| formula | space group | case | theory | result |
|---|---|---|---|---|
| CuIn2AsTe2 | Cc | - | HSE06 hybrid DFT | calculated least direct gap 0.70 eV |
| Hf4Al3 | P6/mmm | (20-21) surface | r2SCAN meta-GGA | work function 3.68 eV |
| Mg8HgBe7Te16 | I-4 | - | HSEsol | density 4.69 g/cm³; energy above competing phases 40 meV/atom |
| HoNi2Al5 | Immm | - | revTPSS | density 5.45 g/cm³; states at Fermi level 0.30 per eV per atom |